According to r2SCAN with semicore states, an O atom (bonded to 2 Ga and 1 Zn at 1.82 to 1.94 Å) in a-InGaZnO4 (low density, 5.53 g/cc) (quenched, defect-free, sample ID 1) (remark: such values missed their lab check; a learned potential made the glass) has a ¹⁷O NMR quadrupolar coupling parameter C_Q of 4.76 MHz.